First-principles data

With r²SCAN, we obtain for sulfur substituting for antimony (site 1 of 6) in monoclinic In₃Ga₄AsSb₆ (space group Cm) (1 out of 18) (remark: doubtful) a substitution energy E_sub of -0.6 eV.
Calculations on cadmium substituting for sodium (6-fold site) in hexagonal Na₂AuSn₃ (space group P6₃/mmc) (1 out of 8) with PET-OMat-S (machine-learned potential) yield a substitution energy E_sub of 0.9 eV.
Calculations on P substituting for As in Ni7GaAs2 (space group I4/mmm) (1 in 10) with HSE06 yield a substitution energy E_sub of -0.8 eV.
Calculations on vanadium substituting for tungsten (next to 6 Se) in trigonal ordered W₀.₇₅Mo₀.₂₅Se₀.₇₅Te₁.₂₅ (space group P3m1) (1 out of 9) with r²SCAN (remark: doubtful: it includes the strain energy of another functional's geometry) yield a substitution energy E_sub of -0.5 eV.
With PBEsol, we obtain for oxygen substituting for nitrogen in hexagonal hafnium(III) nitride (space group P6₃/mmc) (1 out of 24) a substitution energy E_sub of -1.3 eV.
Calculations on Al substituting for Nb (site 1 of 2) in NbSe2 (space group P63/mmc) (1 in 12) with r2SCAN+D3(BJ) yield a substitution energy E_sub of 1.2 eV.
Calculations on rhodium substituting for phosphorus (site 1 of 5) in monoclinic beryllium diphosphide (space group C2/c) (1 out of 16) with SevenNet-l3i5 (machine-learned potential) yield a substitution energy E_sub of 1.0 eV.
With r²SCAN, we obtain for tin substituting for aluminum in orthorhombic La₅Pd₂Al (space group Fmmm) (1 out of 4) a substitution energy E_sub of -1.4 eV.
Calculations on zinc substituting for aluminum (site 2 of 2) in monoclinic ordered Ga₀.₆Al₀.₄P₀.₄As₀.₆ (space group Cm) (1 out of 6) with LDA (remark: doubtful: it includes the strain energy of another functional's geometry) yield a substitution energy E_sub of 1.5 eV.
Calculations on cadmium substituting for magnesium in tetragonal MgPd₄In₃ (space group I4/mmm) (1 out of 4) with LDA (remark: doubtful: it includes the strain energy of another functional's geometry) yield a substitution energy E_sub of 0.8 eV.
Calculations on antimony substituting for germanium (site 1 of 2) in tetragonal Y₈Ge₅Te (space group I-4) (1 out of 10) with PET-OMat-S (machine-learned potential) yield a substitution energy E_sub of -0.2 eV.
Calculations on arsenic substituting for selenium in tetragonal MgAl₂Se₄ (space group P-42m) (1 out of 16) with AM05 (remark: doubtful: it includes the strain energy of another functional's geometry) yield a substitution energy E_sub of 2.0 eV.
Calculations on tantalum substituting for titanium in L12 TiCo₃ (1 out of 8) with r²SCAN (remark: doubtful) yield a substitution energy E_sub of 0.5 eV.
With rSCAN, we obtain for manganese substituting for chromium in cubic TaCr₂ (space group Fd-3m) (1 out of 16) (remark: doubtful: it includes the strain energy of another functional's geometry) a substitution energy E_sub of 0.1 eV.
With r2SCAN+D3(BJ)-ATM+SOC, we obtain for cesium substituting for barium in cubic BaNbO₃ (1 out of 8) (remark: doubtful: it includes the strain energy of another functional's geometry) a substitution energy E_sub of 2.0 eV.
With LDA, we obtain for Cu substituting for Zn (site 1 of 2) in CdZn2Se3 (space group P3m1) (1 in 8) (remark: doubtful: it includes the strain energy of another functional's geometry) a substitution energy E_sub of 1.5 eV.
With r2SCAN+SOC, we obtain for Hf substituting for Ti (14-fold site) in Ti5Si4 (space group P41212) (1 in 20) (remark: doubtful: it includes the strain energy of another functional's geometry) a substitution energy E_sub of 0.5 eV.
With r²SCAN, we obtain for cobalt substituting for iron in tetragonal FeIrO₄ (space group I4₁md) (1 out of 4) a substitution energy E_sub of 0.5 eV.
With BEEF-vdW, we obtain for niobium substituting for vanadium (14-fold site) in tetragonal V₈W (space group I4/mmm) (1 out of 24) (remark: doubtful: it includes the strain energy of another functional's geometry) a substitution energy E_sub of 0.2 eV.
With r2SCAN+rVV10, we obtain for scandium substituting for hafnium in monoclinic Sr₂HfSnO₆ (space group P2₁/c) (1 out of 4) a substitution energy E_sub of 3.1 eV.
With PBEsol, we obtain for osmium substituting for ruthenium in cubic Ba₂MgRuO₆ (space group Fm-3m) (1 out of 4) (remark: not the ground state) a substitution energy E_sub of -1.3 eV.
With PBEsol, we obtain for Ru substituting for Ir in BaIr2In9 (space group P6/mmm) (1 in 4) a substitution energy E_sub of 0.2 eV.
Calculations on selenium substituting for phosphorus (site 2 of 2) in monoclinic In₈N₃P₂As₃ (space group Pm) (1 out of 4) with LDA (remark: doubtful: it includes the strain energy of another functional's geometry) yield a substitution energy E_sub of -1.0 eV.
With r2SCAN+rVV10, we obtain for silver substituting for nickel (site 2 of 7) in monoclinic CoNi₇Ge₄ (space group Pm) (1 out of 14) a substitution energy E_sub of 1.8 eV.